orthorhombic ordered Sr0.5Ca0.5HfO3 (space group Imm2); r²SCAN; elastic constant C11 300 GPa; elastic constant C12 74.3 GPa; elastic constant C13 124 GPa; elastic constant C22 307 GPa; elastic constant C23 96.6 GPa; elastic constant C33 336 GPa
rhombohedral AuPdS2 (space group R-3m); r²SCAN; elastic constant C11 88.1 GPa; elastic constant C12 55.4 GPa; elastic constant C13 85.0 GPa; elastic constant C33 281 GPa; elastic constant C44 6.1 GPa; elastic constant C14 8.0 GPa
orthorhombic Ga2PdSrSi (space group Imm2); r²SCAN; elastic constant C11 135 GPa; elastic constant C12 42.6 GPa; elastic constant C13 59.2 GPa; elastic constant C22 138 GPa; elastic constant C23 54.1 GPa; elastic constant C33 143 GPa
triclinic TeSe (space group P1); r2SCAN+rVV10; elastic constant C45 0.7 GPa; elastic constant C46 1.0 GPa; elastic constant C56 12.0 GPa
BaSr2(PO4)2 (space group R-3m); r²SCAN; elastic constant C11 150 GPa; elastic constant C12 61.1 GPa; elastic constant C13 55.1 GPa; elastic constant C33 174 GPa; elastic constant C44 44.4 GPa; elastic constant C14 -15.0 GPa
monoclinic Ga7Au4Ca3 (space group C2/m); r²SCAN; elastic constant C11 134 GPa; elastic constant C12 51.1 GPa; elastic constant C13 47.2 GPa; elastic constant C22 126 GPa; elastic constant C23 64.5 GPa; elastic constant C33 109 GPa
Y2IrPdAl4 (space group Amm2); r²SCAN; elastic constant C11 148 GPa; elastic constant C12 93.1 GPa; elastic constant C13 53.2 GPa; elastic constant C22 185 GPa; elastic constant C23 74.9 GPa; elastic constant C33 129 GPa
C12H24Br2FeN24O6 (space group P-1); r2SCAN+rVV10; elastic constant C44 10.8 GPa; elastic constant C55 11.5 GPa; elastic constant C66 18.8 GPa; elastic constant C14 -3.1 GPa; elastic constant C15 -4.0 GPa; elastic constant C16 10.6 GPa
C8H5KO4 (space group Pca21); r2SCAN+rVV10; elastic constant C11 23.0 GPa; elastic constant C12 13.0 GPa; elastic constant C13 15.0 GPa; elastic constant C22 20.3 GPa; elastic constant C23 10.0 GPa; elastic constant C33 22.3 GPa
monoclinic SnMn2F8 (space group C2/m); r2SCAN+U; elastic constant C44 19.1 GPa; elastic constant C55 18.8 GPa; elastic constant C66 15.2 GPa; elastic constant C15 -31.4 GPa; elastic constant C25 -14.3 GPa; elastic constant C35 -16.4 GPa
orthorhombic Zn4Au3 (space group Immm); r²SCAN; elastic constant C44 46.7 GPa; elastic constant C55 41.9 GPa; elastic constant C66 32.7 GPa
Ag2O(SO4) (space group C2/m); r²SCAN; elastic constant C11 81.6 GPa; elastic constant C12 46.9 GPa; elastic constant C13 71.9 GPa; elastic constant C22 109 GPa; elastic constant C23 53.7 GPa; elastic constant C33 82.6 GPa